{"compound": "Pd6CuGa", "space_group": "P4/mmm, tetragonal", "system": "neutral copper-site vacancy, 32-atom simulation cell, with respect to the elemental phases", "method": "PET-OMAD-S (machine-learned potential)", "E_f [eV]": 1.47}